Calculated properties

With r²SCAN, we obtain for Y3RhPt2Ga2Sn (Amm2) a Fermi-level DOS projected onto Y 4d orbitals (per eV per Y atom) of 0.77, a Fermi-level DOS projected onto Rh 4d orbitals (per eV per Rh atom) of 0.55, a Fermi-level DOS projected onto Pt 5d orbitals (per eV per Pt atom) of 0.17, a Fermi-level DOS projected onto Ga 4s orbitals (per eV per Ga atom) of 0.027, a Fermi-level DOS projected onto Ga 4p orbitals (per eV per Ga atom) of 0.73 and a Fermi-level DOS projected onto Sn 5s orbitals (per eV per Sn atom) of 0.028.